First-principles data

Crystal  Theory  Remark  Adatom–Co bond length (shortest) at the lowest-barrier diffusion transition state [Å]  hTS of the easiest hop (zero at the clean surface's outermost atom) [Å]  Bader charge at the transition state of the lowest-barrier hop [e]  Unsigned Hirshfeld spin moment of the adatom in the transition state for the easiest hop [μ_B]
a single Ru adatom on Co(0001) with Ge in a quarter of its top layer  RPBE  functionals disagree on its spin; the added element's arrangement is assumed  2.26  1.48  -0.17  1.67